In<sub>2</sub>TeSe (#8) was studied in r²SCAN+rVV10, where its net spin moment equals 0.00 Bohr magnetons per atom.

Within r²SCAN+rVV10, YB<sub>3</sub>O<sub>6</sub> (#122) is found to have a bulk modulus of 169 GPa.

Within the learned potential PET-MAD, at its own relaxed structure and not DFT's, Ir<sub>2</sub>B (#44) is found to have a MLIP-relaxed volume of 12.48 A^3/atom, a ML-potential energy of formation for structures optimised with the same potential of -0.166 eV atom⁻¹ and a MLIP energy above competing phases (MLIP-relaxed structures) of 70 meV atom⁻¹.

Within r2SCAN, Ti5Mo2 (R-3m) is found to have a net spin moment of 0.10 Bohr magnetons per atom.

Within r2SCAN, PbW<sub>2</sub>O<sub>6</sub> (#15) (nonmagnetic calculation) is found to have a theoretical E<sub>gap</sub> of 0.00 eV.

Ca<sub>2</sub>PdTe (#63) was studied in r2SCAN, where its bulk modulus equals 40 GPa.

Within r2SCAN, SrZr<sub>2</sub>NbN<sub>5</sub> (#14) is found to have a heat of formation of -1.49 eV atom⁻¹.

TiGa<sub>3</sub>Si<sub>2</sub> (#65) was studied in r2SCAN, where its cell volume per atom equals 16.9 A^3/atom.

TiTeF<sub>8</sub> (#11) was studied in r²SCAN+rVV10, where its heat of formation equals -2.93 eV atom⁻¹.

LiAg<sub>3</sub>Se<sub>2</sub> (#164) (start: HSE06) was studied in G0W0 from HSE06 with spin-orbit coupling, where its energy margin of the class assignment at the G0W0 level equals 0.15 eV, its E<sub>inv</sub> (G0W0, negative for inverted bands) equals -0.41 eV and its lasting inversion energy E<sub>inv</sub> at the G_0W_0 level equals -0.15 eV.

When Al2SiO5 (Pnnm) is measured, the band gap is 9.2 eV (andalusite, 300 K, normal-incidence specular reflectance). Within HSE06, andalusite (Al<sub>2</sub>SiO<sub>5</sub>) is found to have a theoretical smallest valence-to-conduction band separation at the same k-point of 6.83 eV.

CoAl2 (Pnma) was studied in r2SCAN, where its heat of formation equals -0.34 eV atom⁻¹.